First-principles data

compound & system & theory & remark & result \\
\hline
polar orthorhombic (Pca21) ZrO2 with Sr on 3.12% of the cation sites, compensating vacancies on 1.56% of the O sites and uncompensated vacancies on 3.12% of the O sites & stress-free, one quasi-random Zr31SrO61 cell, single domain, axis 1 the long one and 3 along the polarization as counted from fluorite & r²SCAN & not checked against measurements & piezoelectric charge coefficient (d33) -2.9 pm/V; piezoelectric charge coefficient (d31) -2.0 pm/V; piezoelectric charge coefficient (d32) -3.1 pm/V; piezoelectric charge coefficient (d15) -2.9 pm/V; piezoelectric charge coefficient (d24) 8.4 pm/V; effective piezoelectric coefficient d33,f of a clamped film along c -4.59 pm/V \\
polar o-Hf$_{0.75}$Zr$_{0.25}$O$_2$ with 6.25% of the cations replaced by Mg and 3.12% of the O sites left vacant as compensation & unstressed, one Hf$_{23}$Zr$_7$Mg$_2$O$_{62}$ special quasi-random structure, single-domain, long axis labelled 1, positive 3 along the polarization relative to the fluorite parent phase & r²SCAN & not checked against measurements & piezoelectric charge coefficient (d33) -0.8 pm/V; piezoelectric charge coefficient (d31) -2.0 pm/V; piezoelectric charge coefficient (d32) -1.9 pm/V; piezoelectric charge coefficient (d15) -0.8 pm/V; piezoelectric charge coefficient (d24) 7.9 pm/V; effective piezoelectric coefficient d33,f of a clamped film along c -1.89 pm/V \\
calcium- and tin-codoped wurtzite AlN, with 25% and 25% of cation sites occupied, respectively & zero stress, one Al$_{24}$Ca$_{12}$Sn$_{12}$N$_{48}$ special quasirandom structure (SQS), single-domain & HSE & the same calculation in r2SCAN+rVV10 missed its lab check & piezoelectric charge coefficient (d33) 11.3 pm/V; piezoelectric charge coefficient (d31) -4.9 pm/V; piezoelectric charge coefficient (d15) -5.1 pm/V; effective piezoelectric coefficient d33,f of a clamped film along c 6.93 pm/V \\
polar o-Hf$_{0.25}$Zr$_{0.75}$O$_2$ with 3.12% of the cations replaced by Ba and 1.56% of the O sites left vacant as compensation & unstressed, one Zr$_{24}$Hf$_7$BaO$_{63}$ special quasi-random structure, single-domain, long axis labelled 1, positive 3 along the polarization relative to the fluorite parent phase & r²SCAN+rVV10 & not checked against measurements & piezoelectric charge coefficient (d33) -2.5 pm/V; piezoelectric charge coefficient (d31) -2.4 pm/V; piezoelectric charge coefficient (d32) -3.7 pm/V; piezoelectric charge coefficient (d15) -3.1 pm/V; piezoelectric charge coefficient (d24) 7.2 pm/V; effective piezoelectric coefficient d33,f of a clamped film along c -4.46 pm/V \\
polar orthorhombic (Pca21) HfO$_2$ with Sr on 6.25% of the cation sites and Ta on 12.5% of the cation sites & unstressed, one Hf$_{26}$Ta$_4$Sr$_2$O$_{64}$ special quasi-random structure, single-domain, long axis labelled 1, positive 3 along the polarization relative to the fluorite parent phase & r²SCAN+rVV10 & not checked against measurements & piezoelectric charge coefficient (d33) -0.9 pm/V; piezoelectric charge coefficient (d31) -4.7 pm/V; piezoelectric charge coefficient (d32) -2.3 pm/V; piezoelectric charge coefficient (d15) -2.2 pm/V; piezoelectric charge coefficient (d24) 9.1 pm/V; effective piezoelectric coefficient d33,f of a clamped film along c -2.97 pm/V \\
12.5 cat% La-doped polar orthorhombic HfO$_2$ (Pca21) with charge-compensating vacancies on 3.12% of the oxygen sites and dopants sequentially filling neighboring cation layers perpendicular to the c axis & stress-free Hf$_{28}$La$_4$O$_{62}$ cell, monodomain, 1 = long axis, 3 = polarization direction with fluorite as the nonpolar reference & r²SCAN+rVV10 & not checked against measurements; the polar phase is strongly distorted & piezoelectric charge coefficient (d33) -2.2 pm/V; piezoelectric charge coefficient (d31) -0.2 pm/V; piezoelectric charge coefficient (d32) -1.3 pm/V; piezoelectric charge coefficient (d15) -0.2 pm/V; piezoelectric charge coefficient (d24) 5.9 pm/V; effective piezoelectric coefficient d33,f of a clamped film along c -2.75 pm/V \\
wurtzite GaN with Ca on 25% of the cation sites and Nb on 12.5% of the cation sites & stress-free, one quasi-random Ga30Ca12Nb6N48 cell, single domain & LDA & the same calculation in r2SCAN+rVV10 missed its lab check; functionals disagree widely & piezoelectric charge coefficient (d33) 9.4 pm/V; effective piezoelectric coefficient d33,f of a clamped film along c 3.76 pm/V \\
polar orthorhombic (Pca21) ZrO2 with Ho on 6.25% of the cation sites and compensating vacancies on 1.56% of the O sites & stress-free, one quasi-random Zr30Ho2O63 cell, single domain, axis 1 the long one and 3 along the polarization as counted from fluorite & r²SCAN+rVV10 & not checked against measurements & piezoelectric charge coefficient (d33) -2.6 pm/V; piezoelectric charge coefficient (d31) -1.3 pm/V; piezoelectric charge coefficient (d32) -3.5 pm/V; piezoelectric charge coefficient (d15) -2.3 pm/V; piezoelectric charge coefficient (d24) 8.7 pm/V; effective piezoelectric coefficient d33,f of a clamped film along c -4.14 pm/V \\